PBEsol on r2SCAN geometries run on Al3Ru2 [I4/mmm, #139], vacancy-mediated Ca diffusion, on Ru's site, paired with a vacancy of Ru (remark: not checked against measurements) finished: solute–vacancy binding energy (positive = attractive) = 1.31 eV